Relaxed structures from a DFT study of an O vacancy near the interface of amorphous SiO2 on β-Ga2O3(010)

They can include metastable forms and reference structures, such as a clean host or a free molecule. Learned potentials proposed many of the starting structures, and made any amorphous part.

A periodic cell (Ga64O175Si40, charge +2), relaxed in HSE06:
279
Lattice="12.2476 0 0 -2.7362 11.2917 0 0 0 24.9266" pbc="T T T"
O 1.213 3.089 0.173
O 8.708 5.105 0.331
O 9.911 2.714 0.464
Ga 6.713 5.137 0.489
Ga 9.776 6.687 0.454
O 7.666 10.489 0.544
Ga 4.107 0.921 0.65
Ga 0.203 4.531 0.593
O 5.264 4.18 0.728
O 6.106 1.323 0.807
O 4.587 7.023 0.774
O 8.396 8.04 0.763
O 3.966 9.575 0.819
O 1.109 6.092 0.901
O 2.218 0.635 0.992
O 0.524 8.804 1.021
Ga 5.549 10.349 0.976
Ga -2.152 11.179 0.958
Ga 2.871 6.406 1.207
O -1.519 6.789 2.044
Ga 4.452 3.819 2.237
O -0.745 4.119 2.178
Ga 0.394 7.432 2.201
Ga 2.883 9.523 2.239
O -2.243 9.769 2.17
O 0 1.144 2.281
O 3.766 2.121 2.324
O 6.912 5.9 2.261
Ga 7.064 1.515 2.399
Ga 1.868 1.775 2.396
O 7.821 3.198 2.391
Ga 9.733 3.372 2.379
Ga 5.644 7.209 2.382
O 6.328 8.927 2.36
O 1.784 10.939 2.375
O 8.334 0.174 2.496
O 3.167 5.128 2.488
O 2.424 7.69 2.519
Ga 8.264 9.056 2.462
Ga 11.234 0.859 3.749
Ga 0.261 4.287 3.722
Ga 7.225 4.574 3.704
O 9.223 4.796 3.741
Ga 9.872 6.538 3.692
Ga -1.086 9.918 3.657
O 10.017 2.225 3.815
O 1.515 2.957 3.798
O 5.417 3.972 3.828
O 8.597 7.859 3.839
O 0.027 8.479 3.783
O 2.27 0.379 3.861
Ga 4.288 0.648 3.891
O 6.098 1.29 3.936
O 0.871 6.028 3.863
O 4.729 6.923 3.922
O 3.952 9.619 3.855
Ga 5.77 10.203 3.918
O 7.817 10.411 3.869
Ga 2.874 6.311 3.99
O -0.045 1.061 5.317
Ga 1.779 1.687 5.261
Ga 9.695 3.393 5.324
Ga 4.396 3.708 5.332
O -0.733 4.027 5.256
O 7.003 5.662 5.336
O -1.456 6.696 5.294
Ga 0.373 7.334 5.32
Ga 8.356 9.064 5.348
O -2.054 9.673 5.262
O 3.747 1.953 5.35
O 7.751 3.141 5.375
O 3.182 5.089 5.437
Ga 5.791 7.029 5.415
O 2.358 7.594 5.432
O 6.352 8.819 5.389
Ga 2.98 9.36 5.374
O 1.723 10.697 5.436
O 8.321 0.044 5.453
Ga 7.098 1.411 5.453
O 1.536 2.888 6.733
Ga 11.214 0.821 6.831
O 9.983 2.161 6.806
Ga 0.282 4.215 6.75
Ga 7.218 4.434 6.823
O 9.198 4.692 6.826
Ga 9.791 6.456 6.818
O 8.563 7.827 6.82
Ga -1.028 9.828 6.774
O 2.278 0.308 6.884
O 5.387 3.828 6.895
O 0.933 5.931 6.907
O 0.123 8.413 6.917
O 3.96 9.527 6.946
Ga 5.808 10.104 6.881
O 7.838 10.365 6.887
Ga 4.237 0.543 6.959
O 6.058 1.124 6.964
Ga 2.956 6.225 6.96
O 4.807 6.836 6.958
Ga 1.767 1.74 8.166
Ga 9.705 3.29 8.289
O -0.716 3.945 8.264
Ga 8.328 9.029 8.287
O -2.082 9.591 8.289
O 0.03 0.962 8.353
O 3.688 1.851 8.421
O 7.726 3.007 8.351
O 7.01 5.569 8.441
O -1.486 6.592 8.399
Ga 0.433 7.108 8.394
O 2.393 7.514 8.433
O 6.373 8.767 8.427
O 5.589 11.288 8.432
Ga 7.027 1.297 8.502
Ga 4.425 3.601 8.457
O 3.278 5.029 8.461
Ga 5.812 6.96 8.496
Ga 2.969 9.278 8.479
O 1.684 10.616 8.576
O 1.449 2.841 9.669
O 9.27 4.532 9.722
O 10.133 2.103 9.84
Ga 0.226 4.204 9.779
O 8.645 7.846 9.793
Ga -1.198 9.287 9.805
Ga 5.841 10.069 9.818
Ga 11.329 0.771 9.913
Ga 7.3 4.303 9.876
O 1.048 5.8 9.935
Ga 9.702 6.319 9.889
O 7.862 10.374 9.928
O 5.506 3.659 9.977
Ga 2.989 6.15 10.002
O 4.817 6.936 10.02
O -0.045 7.986 10.031
O 3.985 9.575 10.002
O 6.038 1.03 10.061
Ga 4.22 0.391 10.151
O -0.465 10.963 10.34
O 3.535 1.833 11.23
O 7.88 3.111 11.252
Ga 9.756 3.237 11.278
Ga 8.206 8.835 11.311
Ga 1.779 2.295 11.362
O -0.641 3.888 11.407
O 3.82 5.025 11.406
O 2.476 7.493 11.355
O -2.282 9.616 11.407
O 0.333 0.974 11.45
Ga 7.037 1.546 11.534
O 7.092 5.722 11.492
O 6.325 9.139 11.493
O 8.207 0.16 11.615
Ga 4.533 3.353 11.583
Ga 3.148 9.153 11.611
O 9.743 6.04 11.699
Ga 5.284 6.232 11.65
Ga 0.664 7.193 11.672
Si -1.444 10.965 11.681
O 1.796 10.466 11.872
Si 8.356 6.239 12.512
O 1.695 3.58 12.553
O 0.087 8.629 12.641
Si 5.607 10.144 12.569
O 5.702 2.107 12.694
Si 0.274 4.302 12.786
O 8.162 7.802 12.813
O 9.879 2.307 12.865
O 0.331 5.871 12.852
O 4.214 9.572 13.033
O -0.559 11.122 12.995
Si 0.691 10.021 13.062
O 4.928 6.712 13.339
O 4.787 4.086 13.712
O 8.411 5.319 13.837
O 6.635 10.524 13.781
O -0.366 3.534 14.063
Si 5.69 2.802 14.183
Si 10.577 2.631 14.251
Si 4.516 5.593 14.404
O 7.181 3.147 14.604
O 1.219 10.001 14.572
O 2.981 5.579 14.905
O 10.885 1.124 14.972
Si 8.298 4.24 15.027
Si 7.454 11.023 15.002
O 4.991 1.937 15.323
O 9.631 3.388 15.296
O 5.582 5.626 15.601
O 1.288 7.523 15.68
Si 1.295 9.133 15.941
Si 2.285 6.328 16.169
O 7.592 10.013 16.164
O 7.933 4.934 16.421
O 7.23 7.421 16.567
O 2.701 9.544 16.613
Si 6.689 5.908 16.728
O 5.194 9.123 16.696
Si 4.599 2.08 16.896
O 3.55 7.064 16.878
O 3.086 1.547 17.018
Si 6.735 8.864 17.015
O 0.146 9.543 16.993
O 1.565 5.256 17.16
Si 3.795 8.6 17.309
O 4.708 3.634 17.351
O 5.583 1.234 17.863
O 6.125 5.617 18.211
O 0.776 1.892 18.282
Si 2.311 1.443 18.437
O 10.494 2.176 18.378
O 7.954 2.035 18.501
O 8.726 11.004 18.516
O 6.954 9.088 18.557
Si -0.029 9.727 18.6
Si 5.243 4.358 18.723
Si 1.035 5.486 18.7
O -0.57 5.392 18.784
Si 11.702 1.267 18.936
O 3.682 8.609 18.917
O 1.524 6.995 18.966
O -1.199 8.72 19.036
O -0.455 11.226 18.954
Si 6.482 1.75 19.121
Si 9.227 2.714 19.228
O 9.351 4.315 19.36
O 3.08 2.392 19.478
O 1.306 9.471 19.471
Si 7.849 10.03 19.491
O 6.023 3.237 19.583
O 4.063 4.843 19.696
Si 2.293 8.21 19.675
O 1.574 4.48 19.854
Si 10.509 5.308 19.9
O 9.798 6.726 20.115
O 6.393 0.711 20.342
Si 2.97 3.788 20.3
Si 10.147 8.277 20.282
O 8.768 9.076 20.363
O 6.898 10.887 20.453
O 11.634 1.254 20.565
O 9.219 2.159 20.745
Si 10.153 0.935 21.229
O 2.549 7.772 21.185
O -1.051 4.913 21.327
O -1.367 8.63 21.673
Si 5.72 0.373 21.789
O 4.221 0.955 21.8
O 3.222 3.425 21.851
O 3.149 10.088 22.092
Si 2.811 8.581 22.553
Si 3.432 2.03 22.745
O 10.077 0.715 22.768
Si 11.092 4.251 22.78
O 6.549 1.149 22.937
O -0.205 2.952 22.859
O 1.912 1.474 22.964
O 9.527 3.819 22.955
O 4.072 7.782 23.235
Si -1.879 8.727 23.188
O 8.818 9.304 23.356
O 1.5 8.43 23.484
O 10.326 7.27 23.814
Si 0.769 2.128 23.854
O 6.369 6.308 24.022
O -0.891 9.711 24.009
O 4.082 2.216 24.179
O -0.903 5.027 24.184
Si 5.28 7.456 24.218
O 6.215 8.835 24.325
Si 7.013 1.524 24.393
O 7.493 3.093 24.361
Si 8.984 3.699 24.441
O -0.146 0.896 24.494
Ga 10.204 0.948 24.514
Si 0.691 9.448 24.497
O 1.537 10.778 24.464
Si 7.81 9.094 24.572
O 8.334 0.608 24.775

A periodic cell (Ga64O175Si40, charge +1, net moment 1 μB), relaxed in HSE06:
279
Lattice="12.2476 0 0 -2.7362 11.2917 0 0 0 24.9266" pbc="T T T"
O 1.204 3.097 0.153
O 8.71 5.118 0.335
O 9.907 2.721 0.452
Ga 6.708 5.134 0.494
Ga 9.762 6.709 0.469
O 7.648 10.502 0.538
Ga 0.197 4.537 0.582
Ga 4.094 0.925 0.655
O 5.245 4.195 0.727
O 6.099 1.336 0.812
O 4.581 7.035 0.778
O 8.385 8.055 0.773
O 3.969 9.594 0.827
O 1.103 6.096 0.902
O 2.201 0.641 0.995
O 0.5 8.795 1.005
Ga 5.552 10.37 0.981
Ga -2.175 11.197 0.97
Ga 2.864 6.418 1.208
O -1.531 6.801 2.056
Ga 4.439 3.828 2.238
O -0.752 4.128 2.168
Ga 0.386 7.441 2.207
Ga 2.885 9.539 2.246
O -2.258 9.782 2.178
O -0.014 1.16 2.287
O 3.757 2.129 2.316
O 6.905 5.905 2.261
Ga 7.058 1.527 2.406
Ga 1.863 1.776 2.407
O 7.813 3.21 2.385
Ga 9.725 3.384 2.376
Ga 5.64 7.218 2.385
O 6.322 8.937 2.366
O 1.773 10.945 2.385
O 8.328 0.186 2.505
O 3.159 5.143 2.491
O 2.416 7.706 2.515
Ga 8.252 9.067 2.479
Ga 0.253 4.299 3.716
Ga 7.218 4.58 3.713
O 9.215 4.808 3.736
Ga 9.861 6.55 3.704
Ga -1.102 9.925 3.671
Ga 11.221 0.873 3.757
O 10.006 2.24 3.813
O 1.505 2.968 3.795
O 5.406 3.981 3.825
O 0.016 8.49 3.787
O 2.257 0.386 3.862
Ga 4.281 0.655 3.905
O 6.092 1.298 3.941
O 0.859 6.042 3.855
O 4.722 6.936 3.923
O 8.586 7.872 3.854
O 3.943 9.633 3.863
Ga 5.763 10.215 3.934
O 7.806 10.425 3.875
Ga 2.865 6.328 3.993
O -0.743 4.042 5.247
O -0.056 1.073 5.319
Ga 1.769 1.696 5.268
O 3.733 1.97 5.333
Ga 9.685 3.408 5.329
Ga 4.385 3.722 5.331
O 6.994 5.675 5.335
O -1.469 6.71 5.303
Ga 0.361 7.344 5.332
O -2.065 9.683 5.274
O 7.74 3.154 5.365
O 3.174 5.106 5.436
Ga 5.782 7.043 5.421
O 2.346 7.61 5.425
O 6.341 8.832 5.394
Ga 8.344 9.078 5.374
Ga 2.969 9.375 5.382
O 1.713 10.713 5.447
O 8.309 0.053 5.467
Ga 7.089 1.423 5.465
O 1.52 2.903 6.727
Ga 0.267 4.23 6.748
Ga 11.207 0.834 6.84
O 9.976 2.175 6.803
Ga 7.21 4.446 6.831
O 9.188 4.705 6.818
Ga 9.775 6.473 6.83
O 8.551 7.846 6.843
Ga -1.042 9.838 6.794
O 2.264 0.32 6.878
O 5.38 3.844 6.886
O 0.918 5.947 6.894
O 0.112 8.425 6.923
Ga 5.797 10.116 6.909
O 7.829 10.38 6.891
Ga 4.224 0.554 6.985
O 6.045 1.135 6.969
Ga 2.947 6.239 6.967
O 4.798 6.852 6.96
O 3.945 9.54 6.951
Ga 1.761 1.76 8.166
O 7.713 3.015 8.334
Ga 9.696 3.293 8.298
O -0.725 3.954 8.26
Ga 8.311 9.056 8.327
O -2.088 9.598 8.308
O 8.307 0.011 8.442
O 0.027 0.975 8.354
O 3.673 1.881 8.381
O 6.996 5.583 8.439
O -1.497 6.597 8.402
Ga 0.422 7.111 8.406
O 2.377 7.524 8.424
O 6.357 8.788 8.433
Ga 7.006 1.309 8.515
Ga 4.419 3.612 8.452
O 3.27 5.039 8.454
Ga 5.806 6.982 8.502
Ga 2.955 9.286 8.486
O 1.666 10.625 8.595
O 1.446 2.846 9.672
O 9.253 4.54 9.711
O 10.133 2.112 9.834
Ga 0.216 4.203 9.781
O 8.644 7.858 9.819
Ga -1.223 9.284 9.837
Ga 11.328 0.778 9.923
Ga 7.292 4.308 9.88
O 1.042 5.8 9.912
Ga 9.69 6.323 9.896
Ga 5.829 10.112 9.866
O 7.86 10.386 9.914
O 5.5 3.658 9.967
Ga 2.98 6.14 10.011
O 4.807 6.932 10.021
O -0.065 7.98 10.044
O 3.973 9.568 9.996
O 6.023 1.027 10.071
Ga 4.224 0.338 10.221
O -0.478 10.946 10.381
O 3.531 1.827 11.223
O 7.875 3.087 11.225
Ga 9.751 3.227 11.297
Ga 1.775 2.291 11.367
O -0.652 3.89 11.395
O 3.818 5.012 11.394
O 2.463 7.486 11.351
Ga 8.194 8.819 11.369
O -2.303 9.61 11.432
O 0.329 0.976 11.455
Ga 7.057 1.516 11.54
O 7.088 5.692 11.484
O 6.331 9.121 11.496
O 8.201 0.106 11.556
Ga 4.541 3.34 11.584
Ga 5.286 6.221 11.645
Ga 3.172 9.134 11.617
O 9.74 6.021 11.699
Ga 0.652 7.192 11.684
Si -1.468 10.958 11.725
O 1.799 10.451 11.873
O 1.681 3.587 12.542
Si 8.355 6.196 12.521
O 0.078 8.631 12.648
Si 5.642 10.139 12.613
O 5.71 2.073 12.687
Si 0.249 4.289 12.792
O 0.318 5.863 12.845
O 8.143 7.748 12.838
O 9.857 2.298 12.856
O 4.223 9.56 13.021
O -0.547 11.127 13.014
Si 0.691 10.017 13.073
O 4.923 6.688 13.333
O 4.791 4.056 13.682
O 8.418 5.257 13.824
O 6.607 10.565 13.791
O -0.4 3.521 14.044
Si 5.699 2.774 14.174
Si 10.585 2.53 14.263
Si 4.524 5.561 14.394
O 7.179 3.117 14.605
O 1.244 9.987 14.571
Si 7.951 10.791 14.689
O 10.955 1.084 14.921
O 2.989 5.548 14.898
Si 8.323 4.184 15.029
O 4.98 1.925 15.314
O 9.643 3.333 15.298
O 5.592 5.575 15.584
O 1.308 7.508 15.671
Si 1.325 9.118 15.94
O 7.68 9.968 16.044
Si 2.306 6.312 16.16
O 7.944 4.904 16.409
O 7.243 7.399 16.506
O 5.228 9.089 16.632
O 2.729 9.52 16.612
Si 6.71 5.9 16.697
Si 4.613 2.068 16.89
O 3.573 7.041 16.864
Si 6.806 8.899 16.876
O 3.104 1.526 17.025
O 0.174 9.532 16.989
O 1.58 5.247 17.158
O 4.709 3.621 17.347
Si 3.854 8.582 17.276
O 5.605 1.231 17.856
O 6.14 5.61 18.184
O 0.809 1.9 18.304
Si 2.336 1.431 18.445
O 10.53 2.191 18.397
O 6.995 9.091 18.446
O 7.979 2.022 18.517
O 8.772 11.007 18.484
Si 0.001 9.718 18.594
Si 5.262 4.357 18.703
Si 1.055 5.479 18.695
O -0.551 5.388 18.784
Si 11.729 1.258 18.927
O 3.725 8.589 18.891
O 1.551 6.983 18.97
O -1.162 8.706 19.04
O -0.429 11.214 18.962
Si 6.501 1.749 19.113
Si 9.252 2.702 19.236
O 9.359 4.307 19.368
Si 7.859 10.019 19.404
O 3.112 2.379 19.484
O 1.346 9.467 19.453
O 6.042 3.238 19.569
Si 2.337 8.206 19.648
O 4.085 4.838 19.689
O 1.594 4.47 19.848
Si 10.519 5.303 19.889
O 9.805 6.719 20.101
O 6.394 0.719 20.345
Si 2.994 3.782 20.29
Si 10.143 8.274 20.258
O 8.764 9.069 20.309
O 6.908 10.873 20.382
O 11.658 1.217 20.562
O 9.254 2.145 20.755
Si 10.171 0.891 21.201
O 2.585 7.791 21.17
O -1.046 4.91 21.321
O -1.393 8.621 21.665
Si 5.726 0.384 21.79
O 4.219 0.948 21.809
O 3.235 3.425 21.848
O 3.168 10.104 22.111
Si 2.821 8.591 22.544
O 10.075 0.636 22.741
Si 3.43 2.031 22.743
O -0.235 2.929 22.849
Si 11.083 4.243 22.767
O 6.541 1.178 22.939
O 1.906 1.48 22.956
O 9.513 3.825 22.951
O 4.069 7.782 23.24
Si -1.884 8.727 23.183
O 8.814 9.303 23.362
O 1.505 8.439 23.47
Si 0.758 2.128 23.843
O 10.329 7.278 23.831
O 6.366 6.309 24.029
O -0.885 9.718 23.981
O 4.072 2.215 24.181
O -0.898 5.023 24.164
Si 5.278 7.458 24.221
O 6.21 8.837 24.322
Si 7.002 1.545 24.397
O 7.482 3.117 24.372
Si 8.98 3.714 24.441
O -0.157 0.899 24.491
Ga 10.193 0.953 24.476
Si 0.686 9.447 24.488
O 1.535 10.777 24.479
Si 7.802 9.104 24.574
O 8.326 0.63 24.772

A periodic cell (Ga64O175Si40, charge +1, net moment 1 μB), relaxed in HSE06:
279
Lattice="12.2476 0 0 -2.7362 11.2917 0 0 0 24.9266" pbc="T T T"
O 1.21 3.097 0.161
O 8.707 5.112 0.332
O 9.908 2.719 0.458
Ga 6.713 5.145 0.494
Ga 9.765 6.703 0.47
O 7.662 10.5 0.548
Ga 0.203 4.539 0.584
Ga 4.098 0.93 0.653
O 5.258 4.193 0.721
O 6.102 1.331 0.811
O 4.584 7.034 0.775
O 8.389 8.051 0.776
O 3.967 9.589 0.831
O 1.105 6.1 0.902
O 2.205 0.64 0.994
O 0.498 8.803 1.021
Ga 5.551 10.362 0.986
Ga -2.17 11.194 0.973
Ga 2.865 6.423 1.206
O -1.528 6.799 2.057
Ga 4.445 3.831 2.23
O -0.749 4.129 2.168
Ga 0.387 7.44 2.213
O -2.252 9.78 2.182
O -0.009 1.159 2.288
O 3.76 2.133 2.308
O 6.909 5.91 2.26
Ga 2.885 9.54 2.252
Ga 7.06 1.527 2.404
Ga 1.867 1.779 2.402
O 7.817 3.21 2.384
Ga 9.729 3.384 2.378
Ga 5.642 7.22 2.384
O 6.325 8.939 2.366
O 1.776 10.948 2.388
O 8.33 0.185 2.505
O 3.166 5.146 2.486
O 2.419 7.707 2.517
Ga 8.257 9.068 2.48
Ga 0.258 4.3 3.714
Ga 7.222 4.58 3.71
O 9.219 4.809 3.734
Ga 9.864 6.551 3.706
Ga -1.095 9.927 3.674
Ga 11.226 0.873 3.759
O 10.011 2.24 3.814
O 1.51 2.97 3.792
O 5.411 3.984 3.818
O 0.021 8.491 3.792
O 2.263 0.388 3.861
Ga 4.286 0.656 3.908
O 6.096 1.3 3.941
O 0.864 6.043 3.854
O 4.725 6.938 3.923
O 8.591 7.873 3.856
O 3.948 9.633 3.866
Ga 5.767 10.217 3.935
O 7.811 10.425 3.876
Ga 2.87 6.33 3.991
O -0.738 4.043 5.245
O -0.049 1.075 5.32
Ga 1.775 1.699 5.264
O 3.739 1.972 5.329
Ga 9.691 3.408 5.328
Ga 4.389 3.724 5.324
O 7 5.677 5.332
O -1.464 6.711 5.304
Ga 0.366 7.345 5.335
O -2.058 9.685 5.278
O 7.746 3.155 5.362
O 3.177 5.108 5.433
Ga 5.788 7.044 5.419
O 2.352 7.611 5.427
O 6.348 8.833 5.395
Ga 8.352 9.079 5.375
Ga 2.976 9.376 5.388
O 8.315 0.055 5.466
Ga 7.094 1.425 5.465
O 1.72 10.715 5.451
O 1.527 2.905 6.722
Ga 0.275 4.232 6.744
Ga 11.217 0.836 6.843
O 9.984 2.175 6.802
Ga 7.217 4.447 6.826
O 9.195 4.705 6.813
Ga 9.782 6.472 6.832
O 8.561 7.848 6.846
Ga -1.035 9.84 6.798
O 2.271 0.321 6.877
O 5.386 3.848 6.877
O 0.924 5.95 6.892
O 0.118 8.427 6.927
Ga 5.805 10.118 6.905
O 7.838 10.382 6.891
Ga 4.232 0.556 6.988
O 6.052 1.137 6.97
Ga 2.951 6.243 6.963
O 4.802 6.856 6.957
O 3.954 9.541 6.955
Ga 1.769 1.762 8.161
O 7.721 3.018 8.326
Ga 9.706 3.292 8.295
O -0.713 3.955 8.257
Ga 8.324 9.059 8.327
O -2.079 9.607 8.313
O 8.316 0.015 8.437
O 0.033 0.983 8.36
O 3.68 1.885 8.372
Ga 4.421 3.615 8.439
O 3.275 5.044 8.448
O 7.002 5.588 8.431
O -1.486 6.593 8.402
Ga 0.427 7.115 8.408
O 2.381 7.53 8.425
O 6.371 8.787 8.432
Ga 7.013 1.313 8.516
Ga 5.808 6.984 8.498
Ga 2.963 9.289 8.492
O 1.677 10.629 8.6
O 1.469 2.855 9.664
O 9.258 4.548 9.694
O 10.144 2.129 9.844
Ga 0.236 4.207 9.773
O 8.686 7.873 9.829
Ga 11.333 0.791 9.932
Ga 7.294 4.312 9.867
O 1.056 5.806 9.91
Ga 9.708 6.325 9.904
Ga -1.235 9.28 9.852
Ga 5.837 10.112 9.853
O 7.871 10.395 9.917
O 5.506 3.656 9.95
Ga 2.989 6.143 10.008
O 4.808 6.934 10.016
O 3.98 9.575 10.003
O 6.038 1.027 10.078
O -0.078 7.971 10.054
Ga 4.24 0.331 10.23
O -0.461 10.938 10.385
O 3.548 1.825 11.221
O 7.879 3.099 11.21
Ga 9.757 3.279 11.29
Ga 1.794 2.302 11.361
O -0.624 3.895 11.39
O 3.833 5.008 11.391
O 2.478 7.498 11.355
Ga 8.199 8.835 11.371
O 0.351 0.991 11.453
Ga 7.081 1.522 11.54
O 7.081 5.696 11.473
O 6.326 9.098 11.459
O -2.302 9.632 11.453
O 8.23 0.113 11.555
Ga 4.563 3.338 11.571
Ga 5.285 6.228 11.646
Ga 3.196 9.142 11.634
O 9.73 5.96 11.705
Ga 0.667 7.204 11.688
Si -1.449 10.972 11.726
O 1.818 10.453 11.889
O 1.711 3.603 12.531
Si 8.343 6.191 12.517
O 0.082 8.639 12.648
Si 5.686 10.129 12.59
O 5.733 2.093 12.686
Si 0.277 4.298 12.784
O 0.332 5.872 12.845
O 8.164 7.746 12.818
O 9.84 2.378 12.866
O 4.263 9.582 13.031
O -0.533 11.136 13.02
Si 0.7 10.02 13.082
O 4.912 6.701 13.33
O 4.821 4.075 13.7
O 6.79 10.481 13.678
O 8.368 5.277 13.835
O -0.356 3.521 14.041
Si 5.715 2.783 14.18
Si 10.596 2.583 14.262
Si 4.532 5.576 14.402
O 7.196 3.106 14.633
O 1.25 9.977 14.581
O 10.913 1.105 14.896
O 2.994 5.544 14.904
Si 8.319 4.205 15.041
Si 7.061 11.222 15.124
O 4.979 1.926 15.306
O 9.674 3.408 15.301
O 5.594 5.629 15.596
O 1.299 7.49 15.666
Si 1.314 9.098 15.945
O 7.572 10.016 16.079
Si 2.288 6.29 16.164
O 7.935 4.91 16.427
O 7.273 7.413 16.555
O 2.711 9.492 16.636
Si 6.713 5.918 16.717
O 5.2 9.035 16.673
Si 4.602 2.07 16.881
O 3.538 7.008 16.903
Si 6.78 8.893 16.93
O 3.091 1.533 17.013
O 0.157 9.507 16.989
O 1.551 5.226 17.154
O 4.706 3.625 17.335
Si 3.821 8.546 17.313
O 5.587 1.229 17.852
O 6.128 5.615 18.196
O 0.791 1.884 18.3
Si 2.323 1.424 18.432
O 10.51 2.173 18.398
O 7.963 2.018 18.515
O 6.957 9.085 18.501
O 8.749 10.992 18.512
Si -0.022 9.703 18.592
Si 5.248 4.357 18.699
Si 1.031 5.457 18.693
O -0.574 5.368 18.781
Si 11.714 1.249 18.935
O 3.693 8.565 18.925
O -0.436 11.206 18.946
O 1.521 6.96 18.98
O -1.197 8.706 19.037
Si 6.483 1.746 19.11
Si 9.235 2.695 19.238
O 9.343 4.298 19.375
Si 7.841 10.011 19.445
O 3.099 2.368 19.476
O 1.311 9.442 19.467
O 6.024 3.235 19.566
O 4.063 4.83 19.68
Si 2.299 8.181 19.67
O 1.574 4.448 19.844
Si 10.505 5.294 19.895
O 9.794 6.712 20.11
O 6.383 0.714 20.341
Si 2.978 3.77 20.283
Si 10.131 8.266 20.269
O 8.75 9.057 20.341
O 6.899 10.87 20.424
O 11.645 1.227 20.57
O 9.233 2.14 20.758
Si 10.162 0.901 21.218
O 2.543 7.763 21.192
O -1.049 4.908 21.324
O -1.389 8.616 21.668
Si 5.718 0.372 21.787
O 4.215 0.942 21.808
O 3.227 3.417 21.841
O 3.149 10.087 22.095
Si 2.81 8.58 22.551
Si 3.428 2.027 22.741
O 10.076 0.665 22.759
Si 11.087 4.245 22.772
O 6.542 1.15 22.94
O -0.223 2.937 22.855
O 1.906 1.475 22.962
O 9.52 3.823 22.953
O 4.076 7.786 23.235
Si -1.881 8.725 23.186
O 8.818 9.304 23.365
O 1.509 8.431 23.497
O 10.327 7.275 23.831
Si 0.763 2.128 23.85
O 6.372 6.317 24.027
O -0.884 9.713 23.987
O 4.076 2.217 24.176
O -0.896 5.026 24.169
Si 5.281 7.464 24.22
O 6.213 8.844 24.331
Si 7.006 1.53 24.395
O 7.487 3.099 24.36
Si 8.979 3.706 24.44
O -0.153 0.901 24.497
Ga 10.198 0.952 24.497
Si 0.686 9.448 24.501
O 1.535 10.778 24.481
Si 7.808 9.104 24.58
O 8.33 0.618 24.778
